DFT results

[HSE06 + transition-state theory with r2SCAN prefactors] an O vacancy in amorphous InGaZnO4 (cooled at 270 K/ps), 168-atom sample no. 8 (remark: a learned potential made the glass; not checked against measurements; corrected for the glass's own relaxation): activation energy of the defect's diffusivity (charge +2, 100 to 400 °C) = 1.30 eV, log10 of the diffusivity's Arrhenius prefactor in cm²/s (charge +2, 100 to 400 °C) = -1.9